Computed values

r2SCAN+rVV10 run on ScTe in P4/nmm, tetragonal finished: Sc 3d orbital occupancy per atom = 2.0, barycentre of the filled part of the Sc 3d band referenced to the Fermi energy = -2.45 eV, Te 5s orbital occupancy per atom = 1.7, barycentre of the filled part of the Te 5s band referenced to the Fermi energy = -12.52 eV, Te 5p orbital occupancy per atom = 4.6, barycentre of the filled part of the Te 5p band referenced to the Fermi energy = -4.20 eV
r²SCAN run on Au4ZnBi in P4/mmm finished: Bi 6p orbital occupancy per atom = 3.2, barycentre of the filled part of the Bi 6p band referenced to the Fermi energy = -3.82 eV
r²SCAN run on CaCo4Sn2Ge4 in I-42m finished: Co 3d orbital occupancy per atom = 8.1, barycentre of the filled part of the Co 3d band referenced to the Fermi energy = -2.01 eV, Sn 5s orbital occupancy per atom = 1.4, barycentre of the filled part of the Sn 5s band referenced to the Fermi energy = -7.97 eV, Sn 5p orbital occupancy per atom = 2.6, barycentre of the filled part of the Sn 5p band referenced to the Fermi energy = -4.06 eV
r2SCAN+rVV10 run on LaRhSb in P63/mmc finished: Sb 5s orbital occupancy per atom = 1.4, barycentre of the filled part of the Sb 5s band referenced to the Fermi energy = -9.57 eV, Sb 5p orbital occupancy per atom = 3.5, barycentre of the filled part of the Sb 5p band referenced to the Fermi energy = -2.89 eV